DFT results

We ran r²SCAN on HSE06 geometries on the complex formed by calcium replacing gallium and scandium replacing gallium in hexagonal GaN (charge +1, spin 1, about Cs symmetry, nucleus: Ga with 4 N at 1.93 to 1.95 Å, 4.66 Å from the atom with the most spin, mean of 2 alike) (remark: the sign means little, as η is near 1) and found that its ⁶⁹Ga quadrupole coupling constant is 3.84 MHz.